Calculated properties

Task: estimate the ωB97M-V/SMD//B3LYP-D4 with 12 explicit outer waters result for [Hf(C6H5O)(OH)(H2O)6]²⁺(aq) (dodecahedral, singlet, ligand bound by 1 phenolic O; ligand, in any protonation state: phenolate).
Answer: total intrinsic atomic orbital charge on the outer waters 0.62 e

Q: What does rev-vdW-DF2 give for the reaction Al(C2H5)3Cl* → Al(C2H5)3* + Cl* on Al/Cu-terminated η2-CuAl(001) (axes b < c < a) (remark: this method missed its lab check; only an estimate, as no saddle converged)?
A: The activation barrier from the adsorbed reactant is 0.78 eV.

Task: estimate the r2SCAN+rVV10 result for a neutral N atom on Sb's site in clean (110) surface of GaSb (surface cell area 1.58 nm²) (remark: this method missed its lab check).
Answer: segregation energy from the sixth atomic layer to the top atomic layer (negative if favourable) -0.75 eV, segregation energy from the sixth atomic layer to the second atomic layer (negative if favourable) -0.59 eV, segregation energy from the sixth atomic layer to the third atomic layer (negative if favourable) 0.02 eV and segregation energy from the sixth atomic layer to the fourth atomic layer (negative if favourable) -0.10 eV

Q: What does r2SCAN molecular dynamics give for a knocked-on oxygen atom in indium gallium zinc oxide (InGaZnO4) (layered, Ga/Zn-ordered structure, axes b < a < c, bonded to 1 Ga and 3 In, 182-atom cell at 0 K, kicked along [-1 0.76 0.51], 20° from pointing at a bonded neighbour, on a line that passes 0.8 Å from the In atom 2.1 Å ahead) (remark: may be off, as a trajectory didn't conserve energy well)?
A: The greatest kinetic energy of any other atom (after a recoil of 29.7 eV) is 6.1 eV.